Calculated properties

Crystal  Symmetry  Theory  Plasma frequency [eV]  Rms Fermi velocity [×10⁵ m/s]  Resistivity times mean free path [×10⁻¹⁶ Ω m²]  Lowest plasma frequency [eV]  Highest plasma frequency [eV]  Resistivity times mean free path along best axis [×10⁻¹⁶ Ω m²]
orthorhombic Zn3Ca2Ge  Pmc21, #26  r2SCAN  3.42  5.38  24.1  2.47  4.34  14.9
orthorhombic CuMg2Ca2  Cmc21, #36  r2SCAN  3.81  5.18  19.0  3.03  4.36  14.6
Y2MnFe2  Pmmn  r2SCAN  1.69  1.75  35.7  1.22  2.34  22.6
tetragonal U4LuO4S5  I4/mmm, #139  r2SCAN  1.44  2.14  57.6  0.14  1.76  38.5